fluorinated α-Al2O3(0001), with 10.2 F per nm², reaction Al(PMe3)* + 3 F* → Al vacancy + AlF3(PMe3)(g) at a top Al atom (originally bonded to 3 F and 3 O), in a rebuilt form of the surface, 1.37 nm² cell | r2SCAN+rVV10 (remark: not checked against measurements; a state may be metastable; the starting site has a lower form; the surface has many rebuilt forms, and lower ones may exist) | energy cost of releasing the etch product from the surface into the gas phase 5.25 eV
fluorinated monoclinic HfO2(-111), with 18.3 F per nm², reaction Hf(CO)2* + 4 F* → Hf vacancy + HfF4(CO)2(g) at a top Hf atom (originally bonded to already come out onto the surface, 6.3 Å from its site, and has 6 F), in a rebuilt form of the surface, 1.31 nm² cell | ωB97M-V//r2SCAN+rVV10 (remark: not checked against measurements; the surface has many rebuilt forms, and lower ones may exist; the surface is metastable, as it has a lower form) | energy cost of releasing the etch product from the surface into the gas phase 3.12 eV
chlorinated m-HfO2(-111) with 9.2 Cl/nm², reaction Hf(Me2amd)3* + Cl* → Hf vacancy + HfCl(Me2amd)3(g) (Me2amd = N,N'-dimethylacetamidinate) at a top Hf atom (originally bonded to 4 O and 3 Cl), 1.31 nm² supercell | r2SCAN+rVV10 (remark: not checked against measurements; includes the strain of a crowded layer; may include a rearrangement of the surface) | energy cost of releasing the etch product from the surface into the gas phase 2.02 eV
alpha-AlF3(11-20), reaction Al(acac)2* + F* → Al vacancy + AlF(acac)2(g) at a top Al atom (originally bonded to 5 F), 1.39 nm² supercell | HSE06-D3(BJ)//r2SCAN+rVV10 (remark: not checked against measurements; a state may be metastable) | energy cost of releasing the etch product from the surface into the gas phase 4.67 eV
amorphous form of ZrF4, reaction Zr(hfac)2* + 2 F* → Zr vacancy + ZrF2(hfac)2(g) at a top Zr atom (originally bonded to 6 F), 1.39 nm² supercell | HSE06-D3(BJ)//r2SCAN+rVV10 (remark: not checked against measurements; crowded by its periodic images; one site of one small amorphous model) | energy cost of releasing the etch product from the surface into the gas phase 2.93 eV
clean (010)-oriented β-Ga2O3 slab, reaction Ga(CH3COO)3* + 3 H* (on O) → Ga vacancy holding 3 H + Ga(CH3COO)3(g) at a top Ga atom (originally bonded to 3 O), 1.37 nm² supercell | HSE06-D3(BJ)//r2SCAN+rVV10 (remark: not checked against measurements; a state may be metastable; the surface is metastable, as it has a lower form) | energy cost of releasing the etch product from the surface into the gas phase 5.09 eV
GaF3(01-12) at its fivefold site, reaction Ga(hfac)* + 2 F* → Ga vacancy + GaF2(hfac)(g) at a top Ga atom (originally bonded to 5 F), 2.01 nm² cell | rev-vdW-DF2//r2SCAN+rVV10 (remark: not checked against measurements) | energy cost of releasing the etch product from the surface into the gas phase 3.65 eV
bare bixbyite In2O3(111), reaction InCl3(THF)* + 3 H* (on O) → In vacancy holding 3 H + InCl3(THF)(g) at a top In atom (originally bonded to 5 O), 1.78 nm² cell | rev-vdW-DF2//r2SCAN+rVV10 (remark: not checked against measurements; a state may be metastable; the last uptake includes an O atom's return to its site) | energy cost of releasing the etch product from the surface into the gas phase 2.35 eV
(100) HfF4, reaction HfI4* → Hf vacancy + HfI4(g) at a top Hf atom (originally bonded to 6 F), 1.52 nm² supercell | rev-vdW-DF2//r2SCAN+rVV10 (remark: not checked against measurements) | energy cost of releasing the etch product from the surface into the gas phase 1.19 eV
(010) YF3, reaction Y(NMe2)* + 2 F* → Y vacancy + YF2(NMe2)(g) at a top Y atom (originally bonded to 8 F), 1.66 nm² supercell | r2SCAN+rVV10 (remark: not checked against measurements) | energy cost of releasing the etch product from the surface into the gas phase 6.51 eV